Compound	Space group	Functional	Result
VFe2Ni	P4/mmm	r2SCAN	volume dependence of the magnetic moment, ∂ln m/∂ln V 1.26; bulk modulus of elasticity 172 GPa
orthorhombic Rb2CuBr2Cl2	Cmce	r²SCAN+rVV10	single-crystal elastic constant C11 43.7 GPa; single-crystal elastic constant C12 10.4 GPa; single-crystal elastic constant C13 10.4 GPa; single-crystal elastic constant C22 36.8 GPa; single-crystal elastic constant C23 8.0 GPa; single-crystal elastic constant C33 36.8 GPa
Sr2PtZn4Ge3	P-4m2	r2SCAN	Im ε_inter at ħω = 0.5 eV 48; Im ε_inter at ħω = 0.75 eV 23; Im ε_inter at ħω = 1 eV 23; Im ε_inter at ħω = 1.25 eV 19; Im ε_inter at ħω = 1.5 eV 12; Im ε_inter at ħω = 2 eV 22
SrGaF5	I4/m	r2SCAN	volume 13.6 Å3/atom